{"compound": "Si dangling bond (backed by two Ge and one O) with added Cl near the interface of HfO2/SiO2 on Si0.75Ge0.25(001) strained to Si", "system": "0.4-Å depth in Si0.75Ge0.25 relative to interface 4, where the lower (001) face of Si0.75Ge0.25 meets SiO2", "method": "HISS", "remark": "one site in one model; shallow levels aren't counted; a lower structure may be missing", "stable charge across the gap of Si0.75Ge0.25 [e]": 0.00}
{"compound": "a Si dangling bond (backed by two O and one Si) with P in place of the Si near the interface of SiO2 on Si0.75Ge0.25(110) strained to Si", "system": "1.4 Å into the amorphous SiO2 from interface 1", "method": "HISS", "remark": "one site in one model; shallow levels aren't counted", "stable charge across the gap of Si0.75Ge0.25 [e]": 0.00}